First-principles data

1. AuAsP<sub>2</sub>O<sub>8</sub> in C2/m: r²SCAN main component V<sub>zz</sub> of the EFG tensor at Au -27.6 ×10²¹ V/m², gold electric field gradient (EFG) asymmetry parameter 0.10, Au quadrupolar coupling constant C<sub>Q</sub> (absolute value) 364 MHz, frequency of the uppermost Au NQR line 183 MHz
2. ZrRuPtIn in I-4m2: r²SCAN main component V<sub>zz</sub> of the EFG tensor at Ru 1.20 ×10²¹ V/m²
3. C10H15AuClOP in P-1: r2SCAN+rVV10 main component V<sub>zz</sub> of the EFG tensor at Au -53.8 ×10²¹ V/m², gold electric field gradient (EFG) asymmetry parameter 0.15, Au quadrupolar coupling constant C<sub>Q</sub> (absolute value) 711 MHz, frequency of the uppermost Au NQR line 357 MHz
4. La<sub>3</sub>Au<sub>2</sub>Ga<sub>9</sub> in Immm: r²SCAN main component V<sub>zz</sub> of the EFG tensor at Au 1.16 ×10²¹ V/m², gold electric field gradient (EFG) asymmetry parameter 0.21, Au quadrupolar coupling constant C<sub>Q</sub> (absolute value) 15.4 MHz, frequency of the uppermost Au NQR line 7.74 MHz
5. Dy<sub>2</sub>OsB<sub>6</sub> in Pbam: r²SCAN main component V<sub>zz</sub> of the EFG tensor at Os 5.69 ×10²¹ V/m², osmium electric field gradient (EFG) asymmetry parameter 0.97, Os quadrupolar coupling constant C<sub>Q</sub> (absolute value) 118 MHz, frequency of the uppermost Os NQR line 67.8 MHz
6. Nb5Rh6Au in Immm: r²SCAN main component V<sub>zz</sub> of the EFG tensor at Au 4.51 ×10²¹ V/m², gold electric field gradient (EFG) asymmetry parameter 0.32, Au quadrupolar coupling constant C<sub>Q</sub> (absolute value) 59.6 MHz, frequency of the uppermost Au NQR line 30.3 MHz
7. Hg<sub>2</sub>CdF<sub>8</sub> in P-1: r2SCAN+rVV10 main component V<sub>zz</sub> of the EFG tensor at Hg 13.7 ×10²¹ V/m², mercury electric field gradient (EFG) asymmetry parameter 0.24, Hg quadrupolar coupling constant C<sub>Q</sub> (absolute value) 128 MHz, frequency of the uppermost Hg NQR line 64.6 MHz
8. TiIrZn<sub>2</sub> in Pmmn: r²SCAN main component V<sub>zz</sub> of the EFG tensor at Ir -5.21 ×10²¹ V/m², iridium electric field gradient (EFG) asymmetry parameter 0.61
9. Ti<sub>4</sub>Nb<sub>4</sub>Pt in Fmmm: r²SCAN main component V<sub>zz</sub> of the EFG tensor at Pt -5.07 ×10²¹ V/m², platinum electric field gradient (EFG) asymmetry parameter 0.67
10. V2CoPt in P4/mmm: r²SCAN main component V<sub>zz</sub> of the EFG tensor at Pt -1.17 ×10²¹ V/m², platinum electric field gradient (EFG) asymmetry parameter 0.00
11. Sc3IrO in Cmcm: r²SCAN main component V<sub>zz</sub> of the EFG tensor at Ir 19.9 ×10²¹ V/m², iridium electric field gradient (EFG) asymmetry parameter 0.59, Ir quadrupolar coupling constant C<sub>Q</sub> (absolute value) 392 MHz, frequency of the uppermost Ir NQR line 207 MHz
12. La<sub>2</sub>AuInSe<sub>5</sub> in Cmc2<sub>1</sub>: r2SCAN+rVV10 main component V<sub>zz</sub> of the EFG tensor at Au 37.3 ×10²¹ V/m², gold electric field gradient (EFG) asymmetry parameter 0.32, Au quadrupolar coupling constant C<sub>Q</sub> (absolute value) 494 MHz, frequency of the uppermost Au NQR line 251 MHz
13. Ba<sub>5</sub>Cu<sub>2</sub> in C2/c: r²SCAN main component V<sub>zz</sub> of the EFG tensor at Cu 3.42 ×10²¹ V/m², copper electric field gradient (EFG) asymmetry parameter 0.69, Cu quadrupolar coupling constant C<sub>Q</sub> (absolute value) 18.2 MHz, frequency of the uppermost Cu NQR line 9.78 MHz
14. Mg<sub>5</sub>Pt<sub>2</sub>Bi<sub>2</sub> in Cmce: r²SCAN main component V<sub>zz</sub> of the EFG tensor at Pt -18.2 ×10²¹ V/m², platinum electric field gradient (EFG) asymmetry parameter 0.33
15. Sr<sub>2</sub>Au<sub>3</sub>In<sub>6</sub> in P-62m: r²SCAN main component V<sub>zz</sub> of the EFG tensor at Au -10.0 ×10²¹ V/m², gold electric field gradient (EFG) asymmetry parameter 0.87
16. ScAuZn<sub>4</sub> in P6/mmm: r²SCAN main component V<sub>zz</sub> of the EFG tensor at Au -14.1 ×10²¹ V/m², gold electric field gradient (EFG) asymmetry parameter 0.00
17. Ru<sub>2</sub>Ir in C2/m: r²SCAN main component V<sub>zz</sub> of the EFG tensor at Ir -1.22 ×10²¹ V/m², iridium electric field gradient (EFG) asymmetry parameter 0.13, Ir quadrupolar coupling constant C<sub>Q</sub> (absolute value) 24.1 MHz, frequency of the uppermost Ir NQR line 12.1 MHz
18. Ag<sub>3</sub>AuZn<sub>4</sub> in I4/mmm: r²SCAN main component V<sub>zz</sub> of the EFG tensor at Au 4.24 ×10²¹ V/m², gold electric field gradient (EFG) asymmetry parameter 0.00, Au quadrupolar coupling constant C<sub>Q</sub> (absolute value) 56.1 MHz, frequency of the uppermost Au NQR line 28.1 MHz
19. PbHg<sub>4</sub>F<sub>10</sub> in I4/m: r²SCAN main component V<sub>zz</sub> of the EFG tensor at Pb 0.054 ×10²¹ V/m², main component V<sub>zz</sub> of the EFG tensor at Hg 1.07 ×10²¹ V/m², mercury electric field gradient (EFG) asymmetry parameter 0.67, Hg quadrupolar coupling constant C<sub>Q</sub> (absolute value) 10.0 MHz, frequency of the uppermost Hg NQR line 5.38 MHz
20. Sr2TaVO6 in P21/c: r2SCAN+U main component V<sub>zz</sub> of the EFG tensor at Sr -1.68 ×10²¹ V/m², strontium electric field gradient (EFG) asymmetry parameter 0.26, Sr quadrupolar coupling constant C<sub>Q</sub> (absolute value) 12.4 MHz, frequency of the uppermost Sr NQR line 2.06 MHz, main component V<sub>zz</sub> of the EFG tensor at Ta -11.5 ×10²¹ V/m², tantalum electric field gradient (EFG) asymmetry parameter 0.54
21. Fe<sub>4</sub>Ni<sub>3</sub>Pt in Pmma: r²SCAN main component V<sub>zz</sub> of the EFG tensor at Pt 3.30 ×10²¹ V/m², platinum electric field gradient (EFG) asymmetry parameter 0.46
22. Ti4IrS8 in C2/m: r²SCAN main component V<sub>zz</sub> of the EFG tensor at Ir -3.64 ×10²¹ V/m², iridium electric field gradient (EFG) asymmetry parameter 0.95, Ir quadrupolar coupling constant C<sub>Q</sub> (absolute value) 71.8 MHz, frequency of the uppermost Ir NQR line 40.9 MHz
23. Cu<sub>2</sub>Au<sub>2</sub>Ga in C2/c: r²SCAN main component V<sub>zz</sub> of the EFG tensor at Au -11.9 ×10²¹ V/m², gold electric field gradient (EFG) asymmetry parameter 0.55
24. Sr<sub>8</sub>Ag<sub>2</sub>Ga in Cm: r²SCAN main component V<sub>zz</sub> of the EFG tensor at Ag -6.78 ×10²¹ V/m², silver electric field gradient (EFG) asymmetry parameter 0.76, main component V<sub>zz</sub> of the EFG tensor at Ga 5.87 ×10²¹ V/m², gallium electric field gradient (EFG) asymmetry parameter 0.08, Ga quadrupolar coupling constant C<sub>Q</sub> (absolute value) 24.3 MHz, frequency of the uppermost Ga NQR line 12.1 MHz